ωB97X-D3(BJ) predicts that an intermediate of the gas-phase ligand exchange CoCl2 + SiH2Cl2 → CoHCl + SiHCl3 (quartet, with both the old and the new bonds, off the path) has a Co-Cl distance (bond that the reaction breaks) of 2.41 Å, a Co-Cl Mayer bond order (bond that the reaction breaks) of 0.46, a Si-H distance (bond that the reaction breaks) of 1.59 Å, a Si-H Mayer bond order (bond that the reaction breaks) of 0.60, a Co-H distance (bond that the reaction forms) of 1.73 Å and a Co-H Mayer bond order (bond that the reaction forms) of 0.35.